Computed values

formula	theory	remark	result
isolated Ge adatom on clean, distorted cubic TaN(100)	transition-state theory on RPBE with rev-vdW-DF2's prefactor	the same calculation in r2SCAN+rVV10 missed its lab check on barriers; a soft, vacancy-free slab, unlike the real crystal	hopping rate per path in the easiest direction at 25 °C 0.014 s⁻¹; hopping rate per path in the easiest direction at 100 °C 9.9 s⁻¹; hopping rate per path in the easiest direction at 250 °C 18000 s⁻¹; hopping rate per path in the easiest direction at 400 °C 1.2e+06 s⁻¹
isolated Os adatom on Ta(110)	transition-state theory on r2SCAN+rVV10	this method missed its lab check on barriers	hopping rate per path in the easiest direction at 25 °C 0.0050 s⁻¹; hopping rate per path in the easiest direction at 100 °C 4.1 s⁻¹; hopping rate per path in the easiest direction at 250 °C 8500 s⁻¹; hopping rate per path in the easiest direction at 400 °C 590000 s⁻¹
isolated Os adatom on Mo(110)	transition-state theory on RPBE with r2SCAN+rVV10's prefactor	the same calculation in r2SCAN+rVV10 missed its lab check on barriers	hopping rate per path in the easiest direction at 25 °C 0.043 s⁻¹; hopping rate per path in the easiest direction at 100 °C 22 s⁻¹; hopping rate per path in the easiest direction at 250 °C 27000 s⁻¹; hopping rate per path in the easiest direction at 400 °C 1.4e+06 s⁻¹
isolated Mg adatom on Cu(110)	transition-state theory on RPBE with r2SCAN+rVV10's prefactor	the same calculation in r2SCAN+rVV10 missed its lab check on barriers	hopping rate per path in the easiest direction at 25 °C 2e+10 s⁻¹; hopping rate per path in the easiest direction at 100 °C 5.3e+10 s⁻¹
isolated C adatom on Al(110)	transition-state theory on r2SCAN+rVV10	this method missed its lab check on barriers; the prefactor is assumed, and may be tenfold off	hopping rate per path in the easiest direction at 25 °C 800 s⁻¹; hopping rate per path in the easiest direction at 100 °C 98000 s⁻¹; hopping rate per path in the easiest direction at 250 °C 2.5e+07 s⁻¹; hopping rate per path in the easiest direction at 400 °C 5.8e+08 s⁻¹
isolated Ag adatom on Cl-passivated Si(111) with one Cl per top-layer Si atom	transition-state theory on r2SCAN+rVV10	this method missed its lab check on barriers; may depend on the cell and k-mesh; only a scale, as the barrier is under 3 kT	hopping rate per path in the easiest direction at 400 °C 1.7e+11 s⁻¹
individual Sn atom on an uncovered InAs(110) substrate	transition-state theory on r2SCAN+rVV10	this method missed its lab check on barriers; the adatom is metastable, as it's lower once it enters or rearranges the surface	hopping rate per path in the easiest direction at 25 °C 94000 s⁻¹; hopping rate per path in the easiest direction at 100 °C 2.7e+06 s⁻¹; hopping rate per path in the easiest direction at 250 °C 1.3e+08 s⁻¹; hopping rate per path in the easiest direction at 400 °C 1.1e+09 s⁻¹
lone Ag atom adsorbed on Pt(111) with both in-plane lattice constants expanded by 1.5%	transition-state theory on PBEsol	not checked against measurements; only a scale, as the barrier is under 3 kT	hopping rate per path in the easiest direction at 400 °C 1.4e+11 s⁻¹